Computed values

PH3 adsorbed on a free monolayer of WS2 (coverage 0.72 per nm², intact) was studied in rev-vdW-DF2//r²SCAN+rVV10 (remark: not checked against measurements), where its electronic adsorption energy ΔE_ads, exothermic negative equals -0.18 eV. Within rev-vdW-DF2, the MgO(100)-supported Ti_5 cluster (bare support) (most stable cluster geometry obtained, surface reaction not included) (remark: the same calculation in r2SCAN+rVV10 missed its lab check) is found to have a binding energy per atom relative to isolated adatoms (positive = bound) of 1.74 eV, an E_detach (one atom to an isolated adatom) of 2.45 eV, an energy per atom above the bulk-metal reference of 1.87 eV, a per-atom atomisation energy of the adsorbed cluster into gas-phase atoms, leaving the clean slab of 3.51 eV and a reaction energy for dissociation into adsorbed fragments of 3 and 2 atoms of 3.36 eV.